formula	symmetry	case	theory	remark	ΔEf [eV]
hafnium zirconium vanadium sulfide (Hf2Zr2VS10)	C2/m, monoclinic	neutral hafnium antisite on the zirconium site, 30-atom cell, from the pure elements	HSE06+D3(BJ)	doubtful: it includes the strain energy of another functional's geometry	0.20
TiCrC	R3m	neutral Cr vacancy, 36-atom cell, from the pure elements	MACE-MPA-0 (machine-learned potential)	-	1.70
TaWS4	P-6m2	neutral S vacancy (next to 3 W), 24-atom cell, from the pure elements	PET-OMAD-S (machine-learned potential)	doubtful: it includes the strain energy of another functional's geometry	3.60
InAl6P4As3	R3m, rhombohedral	neutral phosphorus vacancy (site 1 of 4), 42-atom cell, from the pure elements	r2SCAN	-	4.66
Ti-Pd-Al compound Ti3Pd2Al2	R-3m, rhombohedral	neutral palladium antisite on the titanium site (next to 6 Al, 4 Pd and 4 Ti), 28-atom cell, from the pure elements	HSE06	doubtful: it includes the strain energy of another functional's geometry	-0.92
Ti2TaRu6Al3	P-3m1	neutral Ru vacancy (next to 4 Al and 4 Ti), 36-atom cell, from the pure elements	r²SCAN+SOC	-	2.58
KNa2ScI6	R3	neutral I vacancy (site 2 of 2), 30-atom cell, from the pure elements	r²SCAN+D3(BJ)	doubtful: it includes the strain energy of another functional's geometry	3.23
Sc6SbAs3S2	P-1, triclinic	neutral nitrogen interstitial, 36-atom cell, from the pure elements	MS1	doubtful: it includes the strain energy of another functional's geometry	0.77
manganese hafnium fluoride (MnHfF6)	Fm-3m, cubic	neutral manganese vacancy, 32-atom cell, from the pure elements	r2SCAN	doubtful	8.06
cadmium zinc oxide (CdZn5O6)	P31m, trigonal	neutral oxygen vacancy (site 3 of 3), 36-atom cell, from the pure elements	MACE-MPA-0 (machine-learned potential)	-	3.95
Ba2SrNBi	P4/mmm, tetragonal	neutral strontium vacancy, 30-atom cell, from the pure elements	PET-OMat-S (machine-learned potential)	-	1.96
HfTi2SnS8	P2/m	neutral S vacancy (next to 2 Sn and 1 Ti), 24-atom cell, from the pure elements	MACE-MPA-0+D3(BJ) (machine-learned potential)	-	1.57